First-principles data

## Cu₂HgPbSeTe₃ (Cm, #8), on the lattice of Cu2HgGeSeTe3
N12 results
DOS near EF (about ±0.2 eV): 0.167 states/eV per atom

## Ag-Sn compound Ag₂Sn₃ (P6₃/mmc, #194)
optB88-vdW results
DOS near EF (about ±0.2 eV): 0.446 states/eV per atom

## Cd-Ni compound CdNi₅ (P6̄2m, #189)
DFT (r2SCAN) results
DOS near EF (about ±0.2 eV): 1.302 states/eV per atom
spin polarization around the Fermi energy: -73.31 %
largest atomic spin magnetic moment: 0.711 Bohr magnetons

## Cu₃AsS₄ (P4̄3m, #215), -1.6% biaxial strain in the (001) plane
BEEF-vdW results
DOS near EF (about ±0.2 eV): 0.393 states/eV per atom
E_strain: 2.415 meV atom⁻¹
mean biaxial stress (tension positive): -1.225 GPa

## full-Heusler ZrCo2Ga (Fm-3m), -1% biaxial strain in the (001) plane
DFT (PBEsol) results
DOS near EF (about ±0.2 eV): 0.508 states/eV per atom
average vF: 2.844 10⁵ m/s
spin polarization around the Fermi energy: 54.79 %
largest atomic spin magnetic moment: 0.548 Bohr magnetons
E_MAE (easy axis > 0): -0.002 meV atom⁻¹
magnetocrystalline anisotropy energy per unit volume (positive values favor an easy axis): -0.022 MJ/m³

## TiSnS2Se2 (Cm), -1.6% uniaxial strain along [010]
r²SCAN+D3(BJ) results
DOS near EF (about ±0.2 eV): 0.183 states/eV per atom
E_strain: 1.603 meV atom⁻¹
stress along the uniaxial loading direction (positive for tension): -1.496 GPa

## titanium molybdenum selenide (TiMoSe₄) (Cm, #8)
rVV10 results
DOS near EF (about ±0.2 eV): 0.663 states/eV per atom

## Ag3Ru4 (R-3m), +2% biaxial strain in the (0001) plane, other dimensions held
TM results
DOS near EF (about ±0.2 eV): 0.994 states/eV per atom